Q: What does DFT (LDA) give for a (100)-oriented C6 Mo1 Ta4 V1 surface (space group C2/m) (9.3 Å film) (remark: doubtful)?
A: The DOS within ~0.2 eV of EF is 0.361 states/eV per atom.

Task: estimate the r²SCAN+SOC result for a (110)-oriented Cu1 Hf1 Rh1 Zn1 surface (space group F4̄3m) (6.6 Å film).
Answer: DOS within ~0.2 eV of EF 0.631 states/eV per atom

Task: estimate the mBEEF result for a (110) thin film of Cu1 Pd8 (about 12 Å thick ({100} on the underlying cubic axes)).
Answer: DOS within ~0.2 eV of EF 1.366 states/eV per atom

Q: What does DFT-r2SCAN give for a (100)-oriented Pd5 Pt1 surface (space group C2/m) (6.7 Å film)?
A: The DOS within ~0.2 eV of EF is 2.174 states/eV per atom.

Task: estimate the DFT-PBEsol result for a (010)-oriented Hf1 O8 Ti2 V1 surface (space group Immm) (9.8 Å film).
Answer: DOS within ~0.2 eV of EF 0.239 states/eV per atom, spin polarization near the Fermi level 87.30 % and largest local magnetic moment (spin contribution) 1.504 μB

Task: estimate the DFT-HSE06 result for a (101̄0)-oriented Al3 Cu2 Pt1 Zr3 surface (space group P6̄2m) (17.0 Å film).
Answer: DOS within ~0.2 eV of EF 0.365 states/eV per atom

Task: estimate the DFT-r2SCAN result for a (110) thin film of In1 Ni1 Y2 (about 7 Å thick (on the ordered crystal's own axes), with Ga for the outermost In).
Answer: DOS within ~0.2 eV of EF 0.757 states/eV per atom

Task: estimate the DFT-HSE06 result for a (110) thin film of Al3 Zr2 (about 9 Å thick ({210} on the underlying cubic axes), with Zn for the outermost Al).
Answer: DOS within ~0.2 eV of EF 0.545 states/eV per atom

Task: estimate the WC result for a (100)-oriented Ce2 Pb1 Pd2 surface (space group P4/mbm) (11.7 Å film).
Answer: DOS within ~0.2 eV of EF 4.195 states/eV per atom

Task: estimate the HISS result for a (110)-oriented Hg2 O1 Rb4 surface (space group C2/m) (12.3 Å film).
Answer: DOS within ~0.2 eV of EF 0.384 states/eV per atom

Q: What does DFT-r2SCAN give for a (101̄1)-oriented Fe1 Rh4 Si2 surface (space group R3̄m) (6.9 Å film)?
A: The DOS within ~0.2 eV of EF is 0.423 states/eV per atom, the spin polarization near the Fermi level is -10.36 % and the largest local magnetic moment (spin contribution) is 3.345 μB.

Q: What does DFT-r2SCAN give for a (0001) film of Ir (about 13 Å thick, with Pd for the outermost Ir)?
A: The DOS within ~0.2 eV of EF is 1.304 states/eV per atom.

Q: What does MS1 give for Al1 Cu3 Ni1 (space group R3m)?
A: The DOS within ~0.2 eV of EF is 0.509 states/eV per atom and the largest local magnetic moment (spin contribution) is 0.469 μB.

Q: What does optB88-vdW give for a (101)-oriented Ag4 La5 Y1 surface (space group P4/mmm) (11.0 Å film)?
A: The DOS within ~0.2 eV of EF is 1.310 states/eV per atom.

Task: estimate the DFT-r2SCAN result for a two-dimensional (2D) nanosheet of S10 Ta1 Zr4 (space group C2/m) (1 layer).
Answer: DOS within ~0.2 eV of EF 0.291 states/eV per atom

Q: What does DFT-r2SCAN give for a (110)-oriented Co1 Nb4 Ru5 surface (space group C2/m) (11.9 Å film)?
A: The DOS within ~0.2 eV of EF is 0.746 states/eV per atom.

Task: estimate the r²SCAN+rVV10 result for a (010)-oriented Pd5 V1 surface (space group Cmmm) (5.7 Å film).
Answer: DOS within ~0.2 eV of EF 0.954 states/eV per atom, spin polarization near the Fermi level 29.94 % and largest local magnetic moment (spin contribution) 1.538 μB

Task: estimate the vdW-DF-cx result for Pd2 S3 (space group Pmmn).
Answer: DOS within ~0.2 eV of EF 0.141 states/eV per atom

Q: What does DFT-r2SCAN give for a (100) thin film of Lu1 Sn2 Zn1 (about 8 Å thick) (remark: doubtful)?
A: The DOS within ~0.2 eV of EF is 0.552 states/eV per atom.

Q: What does r²SCAN+SOC give for Pd6Ge2S (space group P-62m)?
A: The DOS within ~0.2 eV of EF is 0.351 states/eV per atom.

Task: estimate the DFT-PBEsol result for a (100)-oriented Cu2 Mn1 Pt1 surface (space group I4/mmm) (7.4 Å film).
Answer: DOS within ~0.2 eV of EF 0.512 states/eV per atom, spin polarization near the Fermi level -35.41 % and largest local magnetic moment (spin contribution) 4.067 μB

Task: estimate the DFT-PBEsol result for the (100) surface of CeCu2Si2 (space group I4/mmm) (4.0 Å film).
Answer: DOS within ~0.2 eV of EF 2.755 states/eV per atom

Q: What does HSEsol give for the (100) surface of Zr2PtSi2Ge (space group Pmn21) (6.0 Å film)?
A: The DOS within ~0.2 eV of EF is 0.397 states/eV per atom.

Task: estimate the HSEsol result for Ni1 Ti1 (space group Pnma).
Answer: DOS within ~0.2 eV of EF 0.311 states/eV per atom

Task: estimate the DFT-HSE06 result for a (100)-oriented Ag2 In1 Sr2 surface (space group C2/c) (5.1 Å film).
Answer: DOS within ~0.2 eV of EF 0.581 states/eV per atom

Q: What does SOGGA give for the (001) surface of BaIrAs2 (space group Cmcm) (4.5 Å film)?
A: The DOS within ~0.2 eV of EF is 0.523 states/eV per atom.

Q: What does DFT-PBEsol give for the (11-20) surface of Ir2Co5 (space group R-3m) (3.9 Å film)?
A: The DOS within ~0.2 eV of EF is 1.600 states/eV per atom, the spin polarization near the Fermi level is -45.79 % and the largest local magnetic moment (spin contribution) is 1.930 μB.

Task: estimate the TM result for a (001) film of CmAs (about 12 Å thick).
Answer: DOS within ~0.2 eV of EF 0.126 states/eV per atom, spin polarization near the Fermi level 68.37 % and largest local magnetic moment (spin contribution) 6.709 μB

Task: estimate the N12 result for the (100) surface of Cr5Al (space group Cmmm) (8.2 Å film) (remark: doubtful).
Answer: DOS within ~0.2 eV of EF 1.002 states/eV per atom, spin polarization near the Fermi level 1.89 % and largest local magnetic moment (spin contribution) 1.390 μB

Task: estimate the DFT-HSE06 result for a (110)-oriented Co1 Rh1 Ta1 Zn1 surface (space group F4̄3m) (8.5 Å film).
Answer: DOS within ~0.2 eV of EF 0.343 states/eV per atom, spin polarization near the Fermi level 14.37 % and largest local magnetic moment (spin contribution) 1.642 μB

Q: What does DFT-r2SCAN give for the (110) surface of NiCuTe (space group F-43m) (4.1 Å film)?
A: The DOS within ~0.2 eV of EF is 1.083 states/eV per atom.

Task: estimate the DFT-HSE06 result for a (001) thin film of Au1 Cu8 Ni2 (about 11 Å thick (on the ordered crystal's own axes), with Li for the outermost Cu).
Answer: DOS within ~0.2 eV of EF 0.281 states/eV per atom